Calculated properties

With r²SCAN ΔSCF, we obtain for an O atom (neighbours In at 2.10 Å (which has 5 O), In at 2.15 Å (6 O), In at 2.23 Å (6 O); 1.64 Å from the defect) at an O vacancy holding one H (charge +1; as H on metal; the missing O was bonded to 4 In; nearest metals In at 2.3 Å, In at 2.4 Å, In at 2.5 Å, In at 2.5 Å and In at 3.0 Å) in non-crystalline In2O3 (remark: not checked against measurements; a learned potential made the glass; without the cell's charged background, about 0.2 eV higher per unit of positive charge) an O 1s BE shift vs. mean O BE of the defect-free film of -0.18 eV.
With r²SCAN ΔSCF, we obtain for Zn on Cu's site next to a vacancy of O in Cu2O in Pn-3m (charge +1, atom: O with 3 Cu at 1.86 to 1.87 Å and 1 Zn at 1.93 Å, 1.9 Å from the defect) (remark: such values missed their lab check) an O 1s binding energy shift with respect to the pristine bulk of 0.41 eV, an initial-state contribution to the O 1s core-level shift relative to the perfect crystal of 0.52 eV and a final-state relaxation contribution to the O 1s BE shift from the perfect-lattice value of -0.11 eV.
With PBEsol ΔSCF on r²SCAN geometries, we obtain for a complex of a substitutional Y impurity at the Hf site and an interstitial Cu atom in monoclinic HfO2 in P21/c (charge +2, atom: O with 1 Cu at 1.82 Å, 2 Hf at 2.18 to 2.19 Å and 1 Y at 2.33 Å, 1.8 Å from the defect) (remark: such values missed their lab check; less sure, as charge may have moved towards the hole) an O 1s binding energy shift with respect to the corresponding site in the pristine bulk of 1.03 eV and an O 1s core-level shift with respect to the site-averaged pristine bulk value of 0.79 eV.
Calculations on an O atom (in C3H7O2V; bonded to C and V; accepting an H bond from O) of the adsorbed product of the step O-H* + O-VO(OiPr)2* → (O)2VO(OiPr)* + iPrOH (earlier: VO(OiPr)3 binds at O-H and loses OiPr as iPrOH) on amorphous SiO2 surface at a coverage of 4.1 OH per nm² (θ = 0.69 nm⁻²) with HSE06 ΔSCF on r²SCAN+rVV10 geometries (remark: not checked against measurements; one small patch, and a learned potential made the glass; the surface is metastable, as it has a lower form; the product may have lower forms) yield a core-level O 1s binding-energy shift (relative to O bonded to C and V in gaseous VO(OiPr)3) of 1.16 eV.
Calculations on an O atom (neighbours Ga at 1.80 Å (which has 4 O), Ga at 1.83 Å (4 O); 2.47 Å from the defect) at interstitial H (charge -1; as H on metal; nearest metals Ga at 1.6 Å, Ga at 1.6 Å, Ga at 2.9 Å, Ga at 3.0 Å and Ga at 3.3 Å) in amorphous Ga-Zn-O with Ga:Zn = 5:1 with LAK ΔSCF on r²SCAN geometries (remark: not checked against measurements; a learned potential made the glass; usually not the lowest form at this charge; without the cell's charged background, about 0.2 eV higher per unit of positive charge) yield an O 1s BE shift vs. mean O BE of the defect-free film of -1.40 eV.
Calculations on an O atom (neighbours Ga at 1.82 Å (which has 4 O), Ga at 1.94 Å (5 O), Ga at 1.96 Å (5 O); 2.17 Å from the defect) at an O vacancy (charge +2; the missing O was bonded to 2 In and 1 Ga; nearest metals Ga at 2.1 Å, In at 2.2 Å, In at 2.4 Å, Ga at 2.9 Å and Ga at 3.4 Å) in amorphous In-Ga-O with In:Ga = 1:2 with HSE06 ΔSCF on r²SCAN geometries (remark: not checked against measurements; a learned potential made the glass; without the cell's charged background, about 0.2 eV higher per unit of positive charge) yield an O 1s BE shift vs. mean O BE of the defect-free film of 0.28 eV.
With r²SCAN ΔSCF, we obtain for an O atom (neighbours Ga at 1.88 Å (which has 4 O), Ga at 1.89 Å (4 O), Zn at 1.92 Å (4 O)) in amorphous Ga-Zn-O with Ga:Zn = 1:1 (defect-free quenched configuration #6) (remark: not checked against measurements; a learned potential made the glass) an O 1s BE shift vs. mean O BE of the defect-free film of 0.20 eV.
Calculations on a complex of a substitutional Hf impurity at the Al site and a vacancy on the Al sublattice in rhombohedral AlLaO3 in R-3c (charge -2, atom: O with 1 Hf at 1.96 Å and 4 La at 2.36 to 2.96 Å, 1.9 Å from the defect) with HSE06 ΔSCF on r²SCAN geometries (remark: such values missed their lab check) yield an O 1s binding energy shift with respect to the pristine bulk of -0.79 eV.
With r²SCAN ΔSCF on r²SCAN+rVV10 geometries, we obtain for an O atom (bonded to C and Al; accepting an H bond from O; one of 3 alike) of intact adsorbed Al(OMe)3 on hydroxylated α-Al2O3(0001), with 15.3 bridging OH per nm² (coverage 0.73 per nm²) (remark: not checked against measurements) a core-level O 1s binding-energy shift (relative to O bonded to C and Al in gaseous Al(OMe)3) of -1.57 eV, an initial-state part of the O 1s shift (relative to O bonded to C and Al in gaseous Al(OMe)3) of -0.61 eV and a final-state (screening) part of the O 1s shift (relative to O bonded to C and Al in gaseous Al(OMe)3) of -0.96 eV.
With HSE06 ΔSCF on r²SCAN geometries, we obtain for the O atom (of those within 4 Å) whose 1s level changes most at an O vacancy holding one H (charge +1) in amorphous In-Zn oxide (In:Zn = 2:1) (remark: not checked against measurements; a learned potential made the glass; without the cell's charged background, about 0.2 eV higher per unit of positive charge; some sites aren't minima in HSE06; some sites include a lasting rearrangement of the glass) an average O 1s chemical shift from the mean oxygen binding energy in the defect-free film (24 sites) of 0.18 eV, an O 1s binding energy minus its mean over O atoms in the defect-free film, lowest of 24 sites of -0.61 eV, a highest O 1s core-level shift among 24 sites, relative to the mean O 1s binding energy of the defect-free film of 0.76 eV, a mean O 1s core-level binding-energy shift over the 6 sites bonded to 3 In (relative to the O mean in the defect-free film) of -0.02 eV, an O 1s core-level shift (CLS) from the mean O 1s binding energy of the defect-free film, averaged over the 6 sites with 3 In and 1 Zn nearest neighbours of 0.36 eV and a mean O 1s core-level binding-energy shift over the 7 sites bonded to 4 In (relative to the O mean in the defect-free film) of 0.37 eV.
With PBEsol ΔSCF on HSE06 geometries, we obtain for an O atom (bonded to 1 Si at 1.58 Å and 1 Hf at 2.07 Å with an angle of 97°; 4.7 Å from the defect's centre; 0.5 Å into the amorphous SiO2 from the interface) at an O vacancy (charge -2; 3.0 Å into the orthorhombic Hf0.5Zr0.5O2 from the interface) in a stack of layer of (100)-oriented o-Hf0.5Zr0.5O2 with an amorphous SiO2 underlayer (remark: atoms' shifts narrowly missed their lab check; one small model of the interface; the alloy is an ordered stand-in) an O 1s CLS vs. the same atom with the defect absent of -0.29 eV, an O 1s chemical shift due to initial-state effects, relative to the same atom in the defect-free system of -0.30 eV and a final-state (screening) contribution to the O 1s binding energy shift relative to the same atom in the defect-free structure of 0.01 eV.
With PBEsol ΔSCF on HSE06 geometries, we obtain for an O atom (bonded to 3 Zr at 2.04 to 2.30 Å; 1.7 Å from the defect's centre; 5.6 Å into the amorphous ZrO2 from the interface) at an O vacancy (charge +2; 5.6 Å into the amorphous ZrO2 from the interface) in a stack of amorphous ZrO2 on amorphous Al2O3 (remark: atoms' shifts narrowly missed their lab check; one small model of the interface; includes a wider rearrangement of the stack) an EB − ⟨EB⟩ for O 1s (average taken inside the amorphous ZrO2 without the defect) of 0.21 eV, an initial-state component of the O 1s binding-energy shift, referenced to the average peak position inside the pristine a-ZrO2 of 0.32 eV and a final-state contribution to the O 1s core-level shift relative to the mean line inside defect-free amorphous ZrO2 of -0.11 eV.